Computed values

Ag2HgSiSe4 (Pmn21, no. 31), fixed Ag2HgSiS4 cell; r²SCAN (remark: without LO-TO splitting); highest zone-center phonon frequency 474 cm⁻¹
CsTlY2Se4 (P-6m2); GGA-PBEsol (remark: without LO-TO splitting); highest zone-center phonon frequency 224 cm⁻¹
CsRb2KH4 (P4/mmm, no. 123), (001) plane strained biaxially by -4.5%; N12 (remark: without LO-TO splitting); highest zone-center phonon frequency 793 cm⁻¹
Sc2N (P-3m1), on the lattice of Sc2O; r²SCAN (remark: without LO-TO splitting); highest zone-center phonon frequency 460 cm⁻¹
manganese disilicide (I4/mcm, no. 140); r²SCAN (remark: without LO-TO splitting); highest zone-center phonon frequency 421 cm⁻¹
BaSrPt2O6 (Amm2, no. 38), fixed BaCaPt2O6 cell; GGA-PBEsol (remark: without LO-TO splitting); highest zone-center phonon frequency 659 cm⁻¹
Mg3BN3 (P4/mmm), +3% biaxial strain in the (001) plane, other dimensions held; HSE (remark: without LO-TO splitting); highest zone-center phonon frequency 1763 cm⁻¹
KMg4Sb3 (R-3m, no. 166), (0001) plane strained biaxially by +3%; optB88-vdW (remark: without LO-TO splitting); highest zone-center phonon frequency 295 cm⁻¹
GaB3Sb3As (Pmm2, no. 25); GGA-PBEsol (remark: without LO-TO splitting); highest zone-center phonon frequency 605 cm⁻¹
Ir6Zn3ZrAl2 (Immm, no. 71), (100) plane strained biaxially by -1.5%; r²SCAN (remark: without LO-TO splitting); highest zone-center phonon frequency 358 cm⁻¹
LuScGa4S8 (C2/m, no. 12); GGA-PBEsol (remark: without LO-TO splitting); highest zone-center phonon frequency 337 cm⁻¹
Na2SnTeO6 (R3, no. 146), uniaxial [0001] strain of -2%; GGA-PBEsol (remark: without LO-TO splitting); highest zone-center phonon frequency 654 cm⁻¹